Computed values

With r2SCAN+rVV10, we obtain for bismuth at the tin position in magnesium thallium tin sulfide (MgTl2SnS4) (I-42m) (substituted fraction x = 1/4) (remark: doubtful: it includes the strain energy of another functional's geometry) a substitutional energy of 1.78 eV.

With DFT (PBEsol), we obtain for the (110) surface of TiPd (P4/mmm) (21.7 Å film) a surface energy per unit area of 2.14 J m-2.

Calculations on a neutral vanadium-on-palladium antisite (site 4 of 5) in V-Pd-Al compound VPd14Al (P4/mmm) (32-atom cell, chemical potentials of the pure elements) with MS-PBEl (remark: doubtful: it includes the strain energy of another functional's geometry) yield an E_f of -0.90 eV.

With DFT (PBEsol), we obtain for a (11-20) thin film of W2C (tungsten semicarbide) (~10 Å thick, outermost W replaced by Nb) an average nearest-neighbor distance of 2.092 Å, a height difference Δz between the highest and lowest atoms of 9.281 Å and a distance from a substituted site to the nearest host atom in the film of 2.102 Å.